Calculated properties

* In$_3$AlSb$_2$Te$_6$ in C2/m: HSE06 hybrid DFT E$_{mix}$ (ref. InSbTe$_2$ and InAlTe$_2$, both R-3m) 10.06 meV/atom